Calculated properties

r2SCAN predicts that an O atom (bonded to 1 In, 1 Ga and 1 Zn at 1.83 to 2.05 Å) (the higher in coupling of 2 such) in a-InGaZnO4 at a low density of 5.24 g/cm³ (defect-free, quenched sample 7) (remark: such values missed their lab check; a learned potential made the glass) has an oxygen-17 quadrupolar coupling C_Q of 4.79 MHz and a quadrupole asymmetry parameter η of 0.62.